First-principles data

## ZrPt<sub>2</sub>Ni in No. 139
HISS results
density of states within about 0.2 eV of the Fermi level: 0.283 states/eV per atom
mean Fermi velocity: 6.535 10⁵ m/s
shear modulus (Hill average): 99.87 GPa
Young's modulus (Hill average): 261.9 GPa
elastic constant C11: 309.4 GPa
elastic constant C12: 191.3 GPa

## Nb2Fe2In in P4/mbm
TM results
density of states within about 0.2 eV of the Fermi level: 0.806 states/eV per atom